First-principles data

crystal  space group  method  result
Ca₂TiRh₅B₂  P4/mbm, No. 127  r2SCAN  400–700 nm absorption cross section per volume of a sphere in water in the small-particle limit 13 μm²/μm³; 700–1350 nm absorption cross section per volume of a sphere in water in the small-particle limit 6.8 μm²/μm³
Ta2Ir2AlSb  I-42d  r2SCAN  principal EFG component Vzz at the Ta site -10.8 ×10²¹ V/m²; Ta quadrupolar asymmetry parameter ηQ 0.89; magnitude of e²qQ/h at the Ta site 830 MHz; frequency of the uppermost Ta NQR line 163 MHz; principal EFG component Vzz at the Al site -0.21 ×10²¹ V/m²; Al quadrupolar asymmetry parameter ηQ 0.00
Pt₂IrSe₆  C2/m, No. 12  r2SCAN+rVV10  Drude plasma energy ħΩ_p 2.26 eV; square root of the mean-square Fermi velocity 3.67 ×10⁵ m/s; ρλ 37.6 ×10⁻¹⁶ Ω m²; minimum plasma frequency 1.40 eV; ħω_p (max) 2.78 eV; ρλ product along the best axis 25.0 ×10⁻¹⁶ Ω m²
Pd₆CuGa₂  P4₂/mnm, No. 136  r2SCAN  4p-projected electron count per Ga site in the occupied bands 2.1; occupied Ga 4p band center relative to the Fermi level -3.89 eV